Computed values

thorium gold silicide ThAuSi [P6̄m2]
functional: r²SCAN+rVV10
mass per unit volume: 11.48 g/cm3
atomisation energy per atom: 5.87 eV/atom
electronic density of states at the Fermi level N(EF): 0.77 per eV per atom

aluminum monoxycarbide (Al₂CO) [Pmc2₁]
functional: r²SCAN+rVV10
mass per unit volume: 3.08 g/cm3
formation energy ΔEcp relative to the most competing phases: 80 meV/atom
atomisation energy per atom: 5.97 eV/atom
observed: Al2CO (wurtzite type, P63mc): density = 3.09 g/cm³ (X-ray density, x-ray diffraction)

cesium zirconium iodide (Cs₂ZrI₆) [Fm3̄m]
functional: r²SCAN+rVV10
mass per unit volume: 4.76 g/cm3
formation energy ΔEcp relative to the most competing phases: -83 meV/atom
atomisation energy per atom: 3.28 eV/atom

molybdenum aluminum germanide MoAlGe [Fdd2]
functional: DFT (r2SCAN)
mass per unit volume: 7.25 g/cm3
formation energy ΔEcp relative to the most competing phases: 9 meV/atom
atomisation energy per atom: 4.62 eV/atom
electronic density of states at the Fermi level N(EF): 0.58 per eV per atom

dihafnium sulfide (Hf₂S) [P6₃/mmc]
functional: DFT (r2SCAN)
mass per unit volume: 11.11 g/cm3
formation energy ΔEcp relative to the most competing phases: -44 meV/atom
atomisation energy per atom: 6.40 eV/atom
electronic density of states at the Fermi level N(EF): 0.37 per eV per atom
observed: density = 11 g/cm³ (x-ray)

platinum tin phosphide Pt₅SnP [P4/mmm]
functional: DFT (r2SCAN)
mass per unit volume: 16.80 g/cm3
formation energy ΔEcp relative to the most competing phases: 19 meV/atom
atomisation energy per atom: 5.42 eV/atom
electronic density of states at the Fermi level N(EF): 0.33 per eV per atom

samarium nickel palladium phosphide SmNiPdP₂ [I4̄m2]
functional: DFT (r2SCAN)
mass per unit volume: 8.01 g/cm3
formation energy ΔEcp relative to the most competing phases: 66 meV/atom
electronic density of states at the Fermi level N(EF): 0.30 per eV per atom

Ge1 Sb1 Zr1 [Pnma]
functional: DFT-PBEsol
mass per unit volume: 7.63 g/cm3
electronic density of states at the Fermi level N(EF): 0.43 per eV per atom

rubidium magnesium chloride Rb₂MgCl₄ [I4/mmm]
functional: r²SCAN+rVV10
mass per unit volume: 2.84 g/cm3
formation energy ΔEcp relative to the most competing phases: -3 meV/atom
atomisation energy per atom: 3.56 eV/atom

Rh3P2 [P-4m2]
functional: DFT (r2SCAN)
mass per unit volume: 8.87 g/cm3
formation energy ΔEcp relative to the most competing phases: 67 meV/atom
atomisation energy per atom: 5.38 eV/atom
electronic density of states at the Fermi level N(EF): 0.44 per eV per atom

MgOs3B4 [Cmcm]
functional: DFT (r2SCAN)
mass per unit volume: 12.62 g/cm3
formation energy ΔEcp relative to the most competing phases: -14 meV/atom
atomisation energy per atom: 6.61 eV/atom
electronic density of states at the Fermi level N(EF): 0.29 per eV per atom

AgSe [C2/m]
functional: r²SCAN+D4
mass per unit volume: 6.56 g/cm3
formation energy ΔEcp relative to the most competing phases: 108 meV/atom
electronic density of states at the Fermi level N(EF): 0.19 per eV per atom

Se1 Si1 Ti1 [I4/mmm]
functional: r²SCAN+rVV10
mass per unit volume: 4.92 g/cm3
formation energy ΔEcp relative to the most competing phases: 111 meV/atom
atomisation energy per atom: 5.01 eV/atom
electronic density of states at the Fermi level N(EF): 0.51 per eV per atom

ErPt [Cmcm]
functional: DFT (r2SCAN)
mass per unit volume: 14.17 g/cm3
formation energy ΔEcp relative to the most competing phases: 10 meV/atom
electronic density of states at the Fermi level N(EF): 0.61 per eV per atom

sodium calcium phosphide NaCaP [F4̄3m]
functional: r²SCAN+rVV10
mass per unit volume: 2.04 g/cm3
formation energy ΔEcp relative to the most competing phases: -42 meV/atom
atomisation energy per atom: 3.29 eV/atom

Mg2PtTe [R-3m]
functional: r²SCAN+rVV10
mass per unit volume: 7.01 g/cm3
formation energy ΔEcp relative to the most competing phases: 450 meV/atom
atomisation energy per atom: 3.57 eV/atom
electronic density of states at the Fermi level N(EF): 0.24 per eV per atom

Br1 Lu1 Te1 [Pmmn]
functional: r²SCAN+D4
mass per unit volume: 6.33 g/cm3
formation energy ΔEcp relative to the most competing phases: 22 meV/atom

PdGa [P213]
functional: DFT (r2SCAN)
mass per unit volume: 9.92 g/cm3
formation energy ΔEcp relative to the most competing phases: -75 meV/atom
atomisation energy per atom: 4.13 eV/atom
electronic density of states at the Fermi level N(EF): 0.26 per eV per atom

titanium vanadium telluride Ti₄VTe₄ [I4/m]
functional: DFT (r2SCAN)
mass per unit volume: 6.45 g/cm3
formation energy ΔEcp relative to the most competing phases: -4 meV/atom
atomisation energy per atom: 4.34 eV/atom
electronic density of states at the Fermi level N(EF): 0.48 per eV per atom

strontium nickel cobalt oxide Sr₂NiCoO₆ [P3̄m1]
functional: r²SCAN+U
mass per unit volume: 5.44 g/cm3
formation energy ΔEcp relative to the most competing phases: 23 meV/atom

titanium niobium germanide Ti₂Nb₃Ge₃ [P3]
functional: DFT (r2SCAN)
mass per unit volume: 7.38 g/cm3
atomisation energy per atom: 5.63 eV/atom
electronic density of states at the Fermi level N(EF): 0.59 per eV per atom

cesium aluminum sulfide CsAlS₂ [C2/c]
functional: r²SCAN+rVV10
mass per unit volume: 3.10 g/cm3
formation energy ΔEcp relative to the most competing phases: -74 meV/atom
atomisation energy per atom: 4.23 eV/atom

lead hafnate (PbHfO₃) [Pbam]
functional: DFT-PBEsol
mass per unit volume: 10.35 g/cm3

magnesium dimolybdate (MgMo₂O₇) [P2₁/c]
functional: DFT (r2SCAN)
mass per unit volume: 3.44 g/cm3
formation energy ΔEcp relative to the most competing phases: 6 meV/atom
atomisation energy per atom: 5.60 eV/atom

thorium boride Th₄B [Pm3̄m]
functional: r²SCAN+rVV10
mass per unit volume: 10.81 g/cm3
formation energy ΔEcp relative to the most competing phases: 262 meV/atom
atomisation energy per atom: 6.25 eV/atom
electronic density of states at the Fermi level N(EF): 1.12 per eV per atom

cubic double perovskite strontium aluminum tantalate
functional: DFT (r2SCAN)
mass per unit volume: 6.74 g/cm3
formation energy ΔEcp relative to the most competing phases: -55 meV/atom
atomisation energy per atom: 6.59 eV/atom

Th [Fm-3m]
functional: DFT-PBE
mass per unit volume: 12.02 g/cm3
formation energy ΔEcp relative to the most competing phases: -3 meV/atom
atomisation energy per atom: 6.29 eV/atom
electronic density of states at the Fermi level N(EF): 1.33 per eV per atom
observed: density = 11.7 g/cm³ (cubic, 298 K), cohesive energy = 136.6 kcal/mol (atomization enthalpy at 298 K)

Th3N3Te2 [I4/mmm]
functional: r²SCAN+rVV10
mass per unit volume: 8.99 g/cm3
formation energy ΔEcp relative to the most competing phases: 24 meV/atom
atomisation energy per atom: 6.80 eV/atom

Er₄Pt₃ intermetallic [R3̄m]
functional: DFT (r2SCAN)
mass per unit volume: 13.12 g/cm3
formation energy ΔEcp relative to the most competing phases: 45 meV/atom
electronic density of states at the Fermi level N(EF): 0.63 per eV per atom

Pr6O6S5 [Amm2]
functional: hybrid DFT (HSE06)
mass per unit volume: 5.58 g/cm3
formation energy ΔEcp relative to the most competing phases: 28 meV/atom

Zr2N2S [P-3m1]
functional: DFT (r2SCAN)
mass per unit volume: 5.52 g/cm3
formation energy ΔEcp relative to the most competing phases: 11 meV/atom
atomisation energy per atom: 6.75 eV/atom

yttrium iron bromide Y₂Fe₂Br [P6̄m2]
functional: DFT-PBE
mass per unit volume: 5.56 g/cm3
formation energy ΔEcp relative to the most competing phases: -56 meV/atom
atomisation energy per atom: 4.54 eV/atom
electronic density of states at the Fermi level N(EF): 0.67 per eV per atom